Simulation summary

Si(001)-(2×1):H surface (termination intact outside the sites involved), band of the symmetric Ge-Si stretch of Si bonded to two Cl and two Ge (mixed with the symmetric Si-Cl stretch of Cl bonded to Si; motion of the slab's own bonds; one mode per cell) at the reacting site after the step SiCl2(g) → SiCl2* (at the two atoms of one dimer (bare Ge and bare Ge)), cell covering 2.4 square nanometres
functional: DFT (PBEsol)
remark: the product may have lower forms
mean length of the stretching bonds: 2.352 Å